First-principles data

[r2SCAN+rVV10] H-terminated Ge(111) (one H per surface Ge atom), etch step (*Ge)3GeH + HBr(g) → (*Ge)2GeHBr + *GeH (HBr breaking the Ge-Ge back bond), 1.25 nm² surface cell: difference in outward supercell dipole between the transition state and the starting surface (TS minus surface) = -0.59 e Å, charge q on the reacting Br at the TS geometry by Hirshfeld partitioning = -0.29 e, charge q on the reacting H at the TS geometry by Hirshfeld partitioning = -0.04 e, Δμz per cell (surface with adsorbed products − initial surface, z pointing out of the surface) = -0.20 e Å
[PBE0-D3(BJ)//ωB97X-D3(BJ)] gas-phase dissociative ionization e⁻ + HfCl3(NMe2) → HfCl2(NMe2)⁺ + Cl + 2 e⁻ (remark: not checked against measurements): thermochemical threshold Eth(0 K) = 12.03 eV
[optB88-vdW//rev-vdW-DF2] HCO on O-precovered Rh(111) (7.9 O/nm²), surface cell area 1.01 nm² (remark: the same calculation in rev-vdW-DF2 missed its lab check on clean surfaces; the layer rearranges into a higher form than its reference, and a lower one may exist; the search may have missed a lower arrangement of the layer): E_form (ref. CH4(g), H2O(g), H2(g)) = 2.09 eV
[scalar-relativistic LDA] isolated Pd⁰–Cd⁰ atom pair, lowest-energy electronic solution found, vs. two non-interacting atoms (remark: not checked against measurements): pair interaction energy at an interatomic distance of 0.35 Å = 8582.1 eV, pair interaction energy at an interatomic distance of 0.4 Å = 5893.9 eV, pair interaction energy at an interatomic distance of 0.45 Å = 4234.2 eV, pair interaction energy at an interatomic distance of 0.5 Å = 3141.3 eV, pair interaction energy at an interatomic distance of 0.6 Å = 1790.0 eV, pair interaction energy at an interatomic distance of 0.7 Å = 1019.1 eV
[GGA-PBEsol] silicon (100)-(2×1) surface with one NH2 group and one hydrogen atom per dimer and the groups lined up on one side of the row, band of the Si-N stretch of NH bonded to Mo and Si (mixed with the Mo-N stretch of NH bonded to Mo and Si; motion of the slab's own bonds; one mode per cell) at the reacting site after the step N-H* + MoO2Cl2 → N-MoO2Cl* + HCl, cell area 1.2 nm² (remark: not checked against measurements; the product may have lower forms; rough, from few k-points): IR intensity per cell summed over both in-plane directions = 2.7 km/mol
[transition-state theory with Eckart tunneling on ωB97M-V//ωB97X-D3(BJ)] gas-phase reaction CoCp(CO) + Si(CH3)(OSiH3)3 → Co(Si(OSiH3)3)(CH3)Cp(CO), second reactant: a molecular model of a methyl; surface modeled: a low-k organosilicate (remark: not checked against measurements; another of the model's groups binds in the highest saddle, which may lie too low; needs a change of spin, so may be far slower; a path in another spin may be far faster): base-10 logarithm of the high-pressure-limit probability of reaction per collision on the singlet potential energy surface at 100 °C = -17.3, base-10 logarithm of the high-pressure-limit probability of reaction per collision on the singlet potential energy surface at 200 °C = -15.4, base-10 logarithm of the high-pressure-limit probability of reaction per collision on the singlet potential energy surface at 300 °C = -14.2, base-10 logarithm of the high-pressure-limit probability of reaction per collision on the singlet potential energy surface at 400 °C = -13.3
[HISS + transition-state theory with a kT/h prefactor] an O vacancy near the interface of amorphous Al2O3 on amorphous InGaZn4O7, 0.7 Å into the amorphous Al2O3 from interface 1, total charge +1, reaction: H in the O vacancy → the vacancy + H on a nearby anion (remark: one path at one site in one model; not checked against measurements): log10 of the forward rate constant (s⁻¹) from the ZPE-corrected barrier at 125 °C = -11.9, log10 of the forward rate constant (s⁻¹) from the ZPE-corrected barrier at 400 °C = -1.5
[B2GP-PLYP-D3(BJ)//ωB97X-D3(BJ)] gas-phase dissociative electron attachment e⁻ + Ni(dmamp)2 → Ni(dmamp) + dmamp⁻, dmamp: 1-dimethylamino-2-methyl-2-propoxo (remark: not checked against measurements; spin-contaminated; an electronic state is unsure): thermochemical threshold Eth(0 K) = 3.39 eV